Calculated properties

α-alumina [#167], gold replacing aluminum, N↑ − N↓ equivalent to 1 μB at q = -1 and 0 μB at q = -2; HSE; generalised configuration coordinate offset ΔQ between the -1 and -2 charge states 6.34 amu^½ Å; maximum atomic displacement between charge states -1 and -2 0.43 Å
rutile GeO2 (P42/mnm) with Ta at 4.17% of the Ge positions and a dopant density of 1.5 × 10²¹ /cm³, neutral dopants arranged periodically, fixed undoped r2SCAN cell, without spin-orbit interaction; r²SCAN (remark: not checked against measurements; one dopant per cell can't show mixed charge states; dopant states pin the Fermi level, so the carrier count is an estimate); free-electron-to-donor ratio n/N_D 0.11
reaction of Si(OH)3(OIn(OH)2(H2O)) with H2O2 in water to yield In(OH)2(OOH)(H2O) and Si(OH)4, 1 M undissociated species in pure water, implicit solvent only; LC-ωPBE-D3(BJ)/SMD//B3LYP-D4 (remark: checked against only a few measurements); reaction free energy at 25 °C 29.1 kJ/mol
CH2CCH* → CH2C* + CH* on Pt(111); harmonic transition-state theory on optB88-vdW//rev-vdW-DF2 (remark: the same calculation in rev-vdW-DF2 missed its lab check on barriers; the barrier may be far too high, as the top wasn't joined to the reactant; no saddle, as the path falls straight to the products); lg(k_fwd/s⁻¹) at 200 °C 1.3; lg(k_fwd/s⁻¹) at 300 °C 3.4; lg(k_fwd/s⁻¹) at 400 °C 4.8; base-10 logarithm of the per-site reverse rate constant in s⁻¹ at 300 °C and unit coverages -1.8
Al vacancy near the heterointerface of Al0.25Ga0.75N grown pseudomorphically on GaN(0001), Al0.25Ga0.75N side of interface 2, which is the N-polar (000-1) face of GaN, 6.1 Å in, 4 N nearest neighbours; HSE (remark: one site in one model; a metastable level; a broken-symmetry spin state; this method missed its lab check); Franck–Condon (vertical) charge transition level, +1 → 0, above the GaN valence band edge 0.99 eV; Franck-Condon relaxation energy in charge state 0 after the vertical transition from +1 0.36 eV; Franck–Condon (vertical) charge transition level, 0 → +1, above the GaN valence band edge 0.29 eV; Franck-Condon relaxation energy in charge state +1 after the vertical transition from 0 0.35 eV; mass-weighted structural difference between the equilibrium geometries in charge states +1 and 0 1.5 amu^½ Å
amorphous In-Ga-Zn oxide (In:Ga:Zn = 1:2:1), O atom (bonded to 2 Ga and 1 Zn at 1.82 to 1.96 Å), defect-free, quenched sample 5; r2SCAN with semicore states (remark: such values missed their lab check; a learned potential made the glass; the sign means little, as η is near 1); nuclear quadrupole coupling constant C_Q of ¹⁷O -4.27 MHz
atomic H adsorbed on Ru/Si-terminated CsCl-type RuSi(110) precovered with 12.3 Si per nm², 0.97 nm² surface supercell; rev-vdW-DF2; Bader net charge Q_ads -0.61 e; Δφ on adsorption -0.10 eV; harmonic ν_max of the adsorbate 1899 cm^-1
amorphous 1:1:2 indium-gallium-zinc oxide, O atom (of a hydroxyl; neighbours Ga at 2.07 Å (which has 5 O), In at 2.12 Å (4 O); H at 0.979 Å; 0.98 Å from the defect) at interstitial H (charge +1; as a hydroxyl; nearest metals Ga at 2.5 Å, In at 2.6 Å, In at 2.7 Å, Ga at 2.9 Å and Zn at 3.0 Å); r2SCAN with a full core hole (remark: such values missed their lab check; a learned potential made the glass); O K-edge absorption onset shift relative to the same atom without the defect 1.88 eV; centre-of-gravity shift of the O K-edge absorption spectrum with respect to the same atom in the defect-free cell 0.54 eV
reaction Rh(C2H4)2(acac)* → Rh(C2H4)2* + acac* on Rh(111) precovered with 6.4 CH3 per nm², 1.57 nm² cell, acac: acetylacetonate; harmonic transition-state theory on rev-vdW-DF2 (remark: this method missed its lab check on clean surfaces' barriers; the barrier may be too high, as the path starts above the reactants' lowest state; the saddle is mainly another motion than the bond's breaking; may be too fast, as any rise to the separated fragments isn't counted); lg(k_fwd/s⁻¹) at 200 °C -7.0; lg(k_fwd/s⁻¹) at 300 °C -4.0; lg(k_fwd/s⁻¹) at 400 °C -1.9; base-10 logarithm of the reaction probability per incident gas molecule at 300 °C, if not blocked by the layer -14.7
amorphous 2:1:3 indium-gallium-zinc oxide, O atom (bonded to 1 In and 3 Zn at 1.93 to 2.14 Å), quenched, defect-free, sample ID 5; LAK on r2SCAN geometries (remark: such values missed their lab check; a learned potential made the glass); nuclear quadrupole coupling constant C_Q of ¹⁷O -1.53 MHz
the reaction Al(CH3CH(CH2)CH3)2(Cp)* → Al(CH3CH(CH2)CH3)2* + (Cp)* on Al-terminated NiAl(100); rev-vdW-DF2 (remark: this method puts whole depositions too far uphill; a bond is so stretched that an adsorbate may be little more than its pieces; an adsorbate's ring lies on the surface, and has nearly left its metal); surface reaction energy ΔE, each adsorbate in its own cell -0.66 eV
bare Pd(111) slab, C atom (in C5O5W; bonded to O and W, and to Pd of the surface; one of 3 alike) of reacted W(CO)6 (split into C5O5W (on Pd) and CO (on Pd)), adsorbed at a surface density of 0.95 × 10¹⁴ per cm²; r2SCAN+rVV10 (remark: other products may be lower); length of the C–O bond 1.16 Å; length of the C–W bond 2.10 Å; bond length between adsorbate C and surface Pd 2.14 Å; z coordinate relative to the highest non-hydrogen atom of the slab without adsorbate 2.4 Å
Σ = 3 [1-10] symmetric tilt boundary on (111) in face-centered cubic Au, loaded normal to the GB at 0 K, lateral dimensions fixed, 12-site bicrystal, minimum width 2.9 Å, GB spacing 14 Å, 450 eV cutoff, strain relative to the clean bicrystal length, tension positive; RPBE; normal stress at 0% elongation -0.5 GPa; normal stress at 3% elongation 3.6 GPa; normal stress at 6% elongation 6.3 GPa; normal stress at 9% elongation 8.3 GPa; normal stress at 12% elongation 9.7 GPa; normal stress at 12.75% elongation 7.5 GPa
Ga/Ru(10-10) (single adatom); transition-state theory on RPBE with PBEsol's prefactor (remark: the same calculation in r2SCAN+rVV10 missed its lab check on barriers; the program warned about an electronic state; the slab's magnetism may be an artefact); hopping rate per path in the easiest direction at 25 °C 3.3e+07 s⁻¹; hopping rate per path in the easiest direction at 100 °C 4.1e+08 s⁻¹; hopping rate per path in the easiest direction at 250 °C 7.1e+09 s⁻¹; hopping rate per path in the easiest direction at 400 °C 3.4e+10 s⁻¹
wurtzite Zn0.67Mg0.33O(0001) film sandwiched between C-terminated TaC(111) electrodes under short-circuit conditions, 8-cation-layer film, minority cations ordered in zigzag chains, NaCl-type TaC electrodes strained to the film's lattice, monodomain, sharp interfaces; r2SCAN+rVV10 (remark: this method missed its lab check; a band edge is near the Fermi level in r2SCAN+rVV10, so carriers may spill into the film; includes any change in the interface's bonding); ΔΦ_B for electrons (P away from electrode − P toward electrode) -1.95 eV; effective electrode screening length (λ_eff) -0.095 Å
hafnium nitride [#225], vacancy-mediated migration of zirconium, Hf-site substitutional–vacancy pair, vacancy also on the Hf site; PBEsol on r2SCAN geometries (remark: not checked against measurements; activation energies built on it missed their lab check); migration energy for three-dimensional diffusion 4.90 eV; E_saddle,max (solute hops) − E_min (solute–vacancy pair) 4.87 eV
SiH2Cl on silicon-terminated tetragonal MoSi2(112) with a pre-existing (CH3)3CN coverage of 2.4 per nm², 1.65 nm² surface supercell; rev-vdW-DF2; shortest Si-Si bond length at the adsorbate/surface interface 2.39 Å; length of the Si–H bond in the adsorbed state 1.49 Å; length of the Si–Cl bond in the adsorbed state 2.13 Å
indium-doped HfO2 in the polar Pca2_1 phase, In on 6.25% of cation sites with compensating V_O on 1.56% of O sites, epitaxially strained to the (111) plane of the polar phase at 0% biaxial strain, in its own lowest-energy orientation, single Hf30In2O63 SQS; r2SCAN+rVV10 (remark: not checked against measurements); ΔE vs. polar Pca21 film 0.0 meV per formula unit
adsorbed SiH3SiHSiH3 on Si-terminated Mo3Si(110) carrying 14.8 pre-adsorbed F per nm², 1.35 nm² surface supercell; optB88-vdW//rev-vdW-DF2 (remark: the same calculation in rev-vdW-DF2 missed its lab check on clean surfaces; the surface itself rearranges; the layer rearranges into a lower form than its reference; may include a further rebuilding of the surface); E_form using SiH4 gas and H2 gas as references 0.16 eV
(0001) face of hexagonal-phase La2O3 after hydroxylation, with OH at an areal density of 10.0 nm⁻², C atom (in C4H10AlO; bonded to 3 H and Al) of the adsorbed product of the step O-H* + AlMe2(OiPr) → O-AlMe(OiPr)* + CH4, adsorbed at a surface density of 0.83 × 10¹⁴ per cm²; r2SCAN on r2SCAN+rVV10 geometries (remark: one of several forms of this termination; the surface is metastable, as it has a lower form; the product may have lower forms); ground-state q_Bader(C) -0.70 e
Zn2SnO4 (P4122) with 6.25% of the Sn atoms replaced by Sb (7.7×10²⁰ cm⁻³), neutral dopants arranged periodically, fixed undoped r2SCAN cell, without spin-orbit interaction; TASK on r2SCAN geometries (remark: not checked against measurements); height of the Fermi level above the conduction band bottom in the undoped crystal with the same free-electron density and a uniform neutralising background 0.893 eV
clean diamond C(100)(2×1), symmetric-dimer reconstruction, C atom (in C8H23HfN4; bonded to 3 H and N; one of 7 alike) of reacted Hf(NMe2)4 (split into C8H23HfN4 (on C) and H (on C)), adsorbed at a surface density of 0.99 × 10¹⁴ per cm²; PBEsol ΔSCF on r2SCAN+rVV10 geometries (remark: not checked against measurements; other products may be lower); core-level C 1s binding-energy shift relative to C bonded to 3 H and N in gaseous Hf(NMe2)4, a mean over 8 such atoms 0.15 eV
AlN with 2.08% of anion sites occupied by As, in the layered hexagonal form held flat, σ = 0, Al48N47As supercell; GGA-PBEsol (remark: not checked against measurements); total energy relative to the wurtzite structure 215.4 meV per formula unit
interstitial H near the interface of SiO2 on 4H-SiC(11-20), 1.8 Å into the amorphous SiO2 from interface 1, bonded to 1 O at charge +1, bonded to 1 O at charge -1, Fermi level at the VBM of 4H-SiC, against H2 molecules; r²SCAN (remark: one site in one model; the H stays a proton, with its electrons on the stack's own atoms; not checked against measurements); formation energy of the 0 charge state -0.65 eV; formation energy of the -1 charge state 0.45 eV